Ga(OH)2F (P212121), (100) surface, against: InP by band alignment (HSE06, as a correction to r²SCAN+rVV10) (remark: about 0.6 eV less on a face of like energy) → electron injection barrier from InP at the most stable face (HSE06) 0.74 eV, HSE06 min(CBO, VBO) vs. InP 0.74 eV